Computed values

Calculations on the band of the Si-N stretch of NH2 bonded to Hf and Si (the higher in wavenumber of 2 such; one mode per cell) at the reacting site after the step N-H* + N-Hf(NH2)3* → (N)2Hf(NH2)2* + NH3 (earlier: HfCl4 binds at N-H and loses Cl as HCl, then NH3 replaces the grafted group's Cl with NH2, releasing HCl (three times)) on β-Si3N4(0001) with surface densities of 6.0 nm⁻² for NH2 and 6.0 nm⁻² for NH (slab model with a cell area of 1.5 nm²) with r²SCAN+rVV10 (remark: not checked against measurements; the product may have lower forms) yield an infrared intensity (per cell, field normal to the surface) of 24 km/mol. With r²SCAN+rVV10, we obtain for the band of the antisymmetric deformation of CH3 bonded to N (4 modes per cell) at the reacting site after the step SiMe3(NMe2) → SiMe3* + NMe2* on siloxane-terminated α-quartz SiO2(0001) (slab model with a cell area of 1.4 nm²) (remark: not checked against measurements; the product may have lower forms) an infrared intensity (per cell, field normal to the surface) of 11 km/mol. Calculations on the band of the wag of GeH2 bonded to Ge and Si (mixed with the bend of SiH bonded to three Si; one mode per cell) at the reacting site after the step Ge2H6(g) → Ge2H5* + H* (at two bonded surface atoms (bare Si and bare Si)) on Si(110) slab with H atoms on the remaining surface sites (slab model with a cell area of 1.3 nm²) with DFT-PBEsol (remark: not checked against measurements; the product may have lower forms) yield an infrared intensity (per cell, field normal to the surface) of 9.6 km/mol. Calculations on the band of the S-H stretch of weakly hydrogen-bonded SH bonded to Ge (the higher in wavenumber of 2 such; one mode per cell) at the reacting site after the step S-H* + Hf(NMe2)4 → S-Hf(NMe2)3* + HNMe2 on germanium (100)-(2×1) surface with one SH group and one hydrogen atom per dimer and the groups lined up on one side of the row (slab model with a cell area of 1.3 nm²) with DFT-PBEsol (remark: not checked against measurements; the product may have lower forms; rough, from few k-points) yield an infrared intensity (per cell, summed over both in-plane directions) of 300 km/mol. Calculations on the band of the Hf-O stretch of OH bonded to Hf and Ru (one mode per cell) at the reacting site after the step O-H* + Ru(EtCp)(dmpd) → O-Ru(EtCp)* + Hdmpd (dmpd = 2,4-dimethylpentadienyl) on hydroxyl-terminated monoclinic HfO2(-111) with 2.3 terminal and 2.3 bridged OH per nm² (slab model with a cell area of 1.3 nm²) with rev-vdW-DF2 (remark: not checked against measurements; the product may have lower forms) yield an infrared intensity (per cell, field normal to the surface) of 0.3 km/mol. With rev-vdW-DF2, we obtain for the band of the symmetric Ti-N stretch of N bonded to two C and Ti (one mode per cell) at the reacting site after the step Ti(NMe2)4 → Ti(NMe2)3* + NMe2* on Ru(0001), with a quarter layer of O in hcp hollows (2×2) (1.0 nm² cell) (remark: not checked against measurements; the product may have lower forms) an infrared intensity (per cell, field normal to the surface) of 6.6 km/mol. Calculations on the band of the Si-H stretch of SiH3 bonded to O (the 3rd highest in wavenumber of 3 such; one mode per cell) at the reacting site after the step O-H* + SiH3(NiPr2) → O-SiH3* + HNiPr2 on amorphous InGaZnO4 surface model (OH coverage = 6.9 nm⁻²) (slab model with a cell area of 1.2 nm²) with r²SCAN+rVV10 (remark: not checked against measurements; one small patch, and a learned potential made the glass; the product may have lower forms) yield an infrared intensity (per cell, field normal to the surface) of 1.9 km/mol. Calculations on the band of the antisymmetric deformation of CH3 bonded to N (the higher in wavenumber of 2 such; 2 modes per cell) at the reacting site after the step SiMe3(NMe2) → SiMe3* + NMe2* on adsorbate-free Ag(111) (slab model with a cell area of 1.2 nm²) with r²SCAN+rVV10 (remark: not checked against measurements; the product may have lower forms) yield an infrared intensity (per cell, field normal to the surface) of 3.2 km/mol. With rev-vdW-DF2, we obtain for the band of the symmetric C-H stretch of CH3 bonded to Al (one mode per cell) at the reacting site after the step SiMe3* → SiMe2* + Me* (earlier: SiMe3(NMe2) dissociates at its bond to NMe2) on bare Al(111) (1.1 nm² cell) (remark: not checked against measurements; the product may have lower forms) an infrared intensity (per cell, field normal to the surface) of 6.7 km/mol. Calculations on the band of the symmetric Mo-C stretch of C bonded to Co, three Mo and O (mixed with the skeletal bend at C bonded to Co, three Mo and O; one mode per cell) at the reacting site after the step CoCp(CO)2 → Co(C5H5)(CO)* + CO* on adsorbate-free Mo(110) (slab model with a cell area of 1.1 nm²) with DFT-PBEsol (remark: not checked against measurements; the product may have lower forms) yield an infrared intensity (per cell, field normal to the surface) of 14 km/mol.